Calculated properties

## InLiO4Zn2 [I-42m]
G0W0+BSE results
n(589 nm) with excitonic effects: 2.082

## BaO2Zn [Cmcm]
HSE06 hybrid DFT results
unit cell dimension a: 3.474 angstrom
lattice parameter b: 11.97 angstrom
length of lattice vector c: 5.966 angstrom
mass density: 6.281 g/cm³
mean nearest-neighbour distance: 2.175 angstrom

## HgMg5O6 [P-3m1]
DFT (PBEsol) results
hole conductivity effective mass (directional harmonic mean): 1.130 m0

## H2HfSe [R3m], (0001) in-plane biaxial strain of -1.5%
HSE06 hybrid DFT results
computed energy band gap: 1.03 eV

## RbBaP [P63/mmc]
GAM results
atomic volume: 34.5 Å3/atom

## AuNi5Sn6 [R-3], (0001) in-plane biaxial strain of -2.25%
vdW-DF-cx results
density of states within about 0.4 eV of the Fermi energy: 0.478 states/eV per atom

## TiCo4Al3 [I4/mmm]
DFT (PBEsol) results
density of states within about 0.2 eV of the Fermi energy: 0.641 states/eV per atom
spin polarization near the Fermi level: 43.42 %
Voigt–Reuss–Hill shear modulus: 84.20 GPa
VRH-averaged elastic modulus E: 220.6 GPa
C11: 338.9 GPa
C12: 68.81 GPa

## AgBa2FO2 [R-3m]
PET-OMAD-S (machine-learned potential) results
remark: without LO-TO splitting
highest Γ-point phonon frequency: 542 cm⁻¹

## Br2CdH4O2 [C2/m], in the MgH4O2Br2 lattice
evGW@r²SCAN results
computed energy band gap: 6.72 eV

## R-Nb2O5 [C2/m], -1% uniaxial strain along [010]
HSE06 hybrid DFT results
computed energy band gap: 3.77 eV
experiment: unstrained Nb2O5 (orthorhombic, Pbam): band gap = 3.5 eV

## Co2NiY3 [P4/mmm]
mBEEF results
computed energy band gap: 0.00 eV

## As4Co2La2NiPt [C222]
PBEsol+SOC results
density of states within about 0.4 eV of the Fermi energy: 0.756 states/eV per atom
maximum spin magnetic moment on a single atom: 0.855 μ_B
maximum absolute site-resolved orbital moment m_orb: 0.058 μ_B